Simulation summary

With B3LYP-D4/C-PCM with no outer waters, we obtain for [Ge(C₆H₅O)(OH)₃(H₂O)] in aqueous solution (trigonal bipyramidal, singlet, ligand bound by 1 phenolic O; ligand, in any protonation state: phenolate) a Ge–phenolic O bond length of 1.835 Å, a shortest Ge–O(hydroxo) bond distance of 1.783 Å, a longest Ge–O(hydroxide) bond length of 1.788 Å and a Ge–O(H2O) bond length of 2.250 Å.